Compound; Symmetry; Functional; K0 [GPa]
ScCoC2; P4/nmm; r2SCAN+rVV10; 220